DFT results

formula, symmetry, system, theory, remark, result
clean Ru(0001), -, "reaction [C2F3O2]* + HfCp(NMe2)3 → NMe2* + [C2F3O2]Hf(C5H5)(NMe2)2* (HfCp(NMe2)3 = (cyclopentadienyl)tris(dimethylamido)hafnium) at a full inhibitor layer of CF3COOH (bound by CF3COOH → C2O2F3* + ½ H2; 6.3 per nm²), less one molecule per cell,, at a gas pressure of 10 Pa, in a 1.57 nm² simulation cell", transition-state theory on r2SCAN+rVV10, "not checked against measurements; from a constrained structure, not a true saddle; the adsorbed precursor is ionized, so this holds only at about one per cell; the final products' energy is unknown; with estimated vibrations", "log10 of net reaction events per site per second at 150 °C, disregarding competing reactions -47.7; log10 of net reaction events per site per second at 250 °C, disregarding competing reactions -40.0; log10 of net reaction events per site per second at 350 °C, disregarding competing reactions -34.6"
gaseous MnOF2, -, name: difluorooxomanganese, ωB97X-D3(BJ), -, "ω_1 (harmonic, 6 modes in ascending order) 168 1/cm; ω_2 (harmonic, 6 modes in ascending order) 187 1/cm; ω_3 (harmonic, 6 modes in ascending order) 272 1/cm; ω_4 (harmonic, 6 modes in ascending order) 674 1/cm; ω_5 (harmonic, 6 modes in ascending order) 780 1/cm; ω_6 (harmonic, 6 modes in ascending order) 1049 1/cm"
CHC on HfN(100) with mixed Hf/N termination, -, 1.03 nm² surface supercell, RPBE//rev-vdW-DF2, not checked against measurements; the program warned about an electronic state, "ΔEf per adsorbate at 1.0 nm^-2 vs. CH4(g) and H2(g), mean 3.54 eV; ΔEf per adsorbate at 7.8 nm^-2 vs. CH4(g) and H2(g), mean 3.88 eV"
"otherwise H-covered Si(001)-2×1, with one C atom just under the site", -, "reaction Ge2H6(g) → GeH3* + GeH3* (dissociative adsorption) at the two atoms of one dimer (bare Si and bare Si), 2.36 nm² cell", transition-state theory on HSE06-D3(BJ)//r2SCAN+rVV10, r2SCAN+rVV10 missed its lab check on barriers; a lower path may exist, log10 of the rate constant in s⁻¹ from the adsorbed state at 800 °C 8.7; log10 of the rate constant in s⁻¹ from the adsorbed state at 1000 °C 9.2
amorphous 4:2:3 indium-gallium-zinc oxide, -, "In atom (with a share of the trapped electrons; neighbours O at 2.11, 2.13, 2.21 and 2.25 Å; nearest metal Zn at 2.74 Å; 2.8 Å from the defect) at interstitial H (charge -1; as a hydroxyl; nearest metals Zn at 2.3 Å, Ga at 2.5 Å, Zn at 2.6 Å, In at 2.8 Å and Zn at 2.9 Å)", LAK on r2SCAN geometries, "such values missed their lab check, which had only other elements; a learned potential made the glass; it may ionize in a larger cell; metals trap two of the electrons, and in HSE06 such forms are almost never as stable as charge +1; includes a lasting rearrangement of the glass", quadrupole coupling constant C_Q of ¹¹⁵In -302 MHz; quadrupolar asymmetry parameter ηQ 0.45
"β-Si3N4(0001) (NH2: 6.0 nm⁻², NH: 6.0 nm⁻²)", -, "band of the antisymmetric Si-N stretch of NH bonded to two Si (mixed with the bend of NH bonded to two Si; one mode per cell) at the reacting site after the step N-H* + MoF6 → N-MoF5* + HF, 1.5 nm² supercell", DFT-PBEsol, "not checked against measurements; the product may have lower forms; less sure, as it couples to atoms that were held; rough, from few k-points", "integrated IR absorption intensity per cell, summed over both in-plane polarisations 370 km/mol"
reaction Ir(cod)Cp(g) + 1/4 CH3OH(g) → Ir(s) + cod(g) + CpH(g) + 1/4 CO(g), -, "cod: 1,5-cyclooctadiene", ωB97M-V with measured sublimation enthalpies, this method missed its lab check, ΔH_298K for the reaction 0.38 eV
single Ti-for-Rh substitution 0.2 Å under the mixed Al–Rh termination of RhAl(110), -, -, RPBE on rescaled rev-vdW-DF2 geometries, the same calculation in rev-vdW-DF2 missed its lab check on pure metals, "E_f(Ti_Rh) with respect to solid Ti and Rh 1.71 eV; solute segregation energy (zero at the corresponding site 4.3 Å deep, negative where this site is more stable) -0.61 eV"
quartz (SiO2), P3221, "carbon-on-oxygen substitution paired with a tin-on-silicon substitution, charge -1, spin 1/2, about C1 symmetry, nucleus: C with 1 Si at 1.78 Å and 1 Sn at 2.02 Å, part of the defect and with the most spin", hybrid DFT (HSE06), -, A_iso(¹³C) 54.4 MHz; dipolar ¹³C hyperfine coupling constant T (A∥ = a_iso + 2T) 66.5 MHz; site spin magnetisation (Voronoi-cell integration) 0.830 electrons; l = 0 projected spin population in the atom's PAW sphere 0.020 electrons; atomic p spin population ρp (PAW sphere) 0.371 electrons
NbAs, I41md, "freestanding 2.36 nm (001) film, 16 atomic layers thick, inequivalent surfaces, Nb termination on top, in-plane current along the less conductive <100> direction at 300 K", DFT (r2SCAN), "not checked against measurements; magnetic here, unlike the bulk, perhaps spuriously", width-normalised Sharvin conductance GSh/W 5.60 G₀/nm; G_ballistic/A 0.184 ×10¹⁵ S/m²; ballistic conductance per unit area relative to bulk 3.65; σ/σ_bulk in the constant relaxation time approximation with τ = τ_bulk 2.83; G↑/(G↑ + G↓) in the ballistic limit (↑ = majority spin) 53 %
β-Ga2O3 (C2/m) with 2.78% Br occupancy of the O sublattice (N_Br = 1.6×10²¹ cm⁻³), -, "periodic array of neutral dopants, site beside 3 Ga (1 of them tetrahedral), at the undoped r2SCAN lattice, no spin-orbit coupling", LAK on r2SCAN geometries, not checked against measurements; forms that distort the whole host were lower, "rms electron–impurity matrix element times supercell volume at momentum transfer 0.67 Å⁻¹, 1.21 eV from the band edge 54 eV Å³"
otherwise H-saturated Si(110), -, "reaction Si4H10(g) → Si2H5* + Si2H5* (dissociative adsorption) at two bonded surface atoms (bare Si and bare Si), surface cell area 1.25 nm²", HSE06-D3(BJ)//r2SCAN+rVV10 with a CCSD(T) cluster correction, r2SCAN+rVV10 missed its lab check on barriers; a lower path may exist; crowded by its periodic images, "Ea from the adsorbed state 0.70 eV; TS energy vs. separated reactants -0.10 eV; Ea,rev 2.70 eV; Ea,overall (largest energy increase from any state to a later one) 0.70 eV"
gaseous CHI3, -, name: triiodomethane, ωB97X-D3(BJ), -, Hirshfeld charge on C -0.13 e; Hirshfeld charge on H 0.06 e; Hirshfeld net atomic charge on each iodine 0.02 e
aqueous Si–Cl bond breaking by H2O with H3PO4 as promoter in Si(SiH3)3–Cl (cluster model for Si following halogen-based etching), -, "3 extra explicit H2O, [etchant] = 1 M, associative pathway", ωB97M-V/SMD//B3LYP-D4, this method missed its lab check, "ΔG‡(25 °C, largest rise from reactants or any earlier minimum) 35.8 kJ mol⁻¹; lg(k/s⁻¹) per bond from Eyring theory at 25 °C and c(etchant) = 1 mol/L 6.5; log_10 of the second-order transition-state theory rate constant per bond in M⁻¹ s⁻¹ (25 °C, dilute limit) 6.5"
the aqueous half-reaction [WO4]²⁻ + 2 H2O + H⁺ + e⁻ ⇌ [WO(OH)5]²⁻, -, -, PBE0-D3(BJ)/SMD//B3LYP-D4 with no outer waters, the same calculation in ωB97M-V/SMD missed its lab check; the method's mean absolute error on like measurements is 0.38 V, E° vs SHE -1.33 V
amorphous In-Ga-O with In:Ga = 1:1, -, "O atom (bonded to 1 In and 2 Ga; 3.65 Å from the defect) at an O vacancy holding one H (charge -1; as H on metal; the missing O was bonded to 4 In; nearest metals In at 2.1 Å, In at 2.3 Å, In at 2.3 Å, In at 2.6 Å and Ga at 3.1 Å)", DFT (r2SCAN), "such values missed their lab check; a learned potential made the glass; it may ionize in a larger cell; metals trap two of the electrons, and in HSE06 such forms are almost never as stable as charge +1", NQCC C_Q for ¹⁷O 3.40 MHz; quadrupolar asymmetry parameter ηQ 0.59